First-principles data

r²SCAN+rVV10 predicts that the etch step (*O)2SiF2 + CHF3(g) → (*O)SiF3 + *OCHF2 (CHF3 breaking the Si-O back bond) on a-SiO2 (4.1 F/nm²) (at the Si atom initially bonded to two F (1.56, 1.58 Å) and two O (1.60, 1.61 Å), 1.61 Å bond cleaved, 1.45 nm² surface cell) (remark: one patch of a glass that a learned potential made; one site of one small amorphous model; the surface is metastable, as it has a lower form) has a ZPE correction to the activation energy from the adsorbed state of -0.03 eV, a zero-point correction to the barrier measured from the separated reactants of -0.02 eV, a ΔZPE_ads (before reaction) of 0.01 eV and a zero-point energy correction to the reaction energy relative to the separated reactants of 0.03 eV.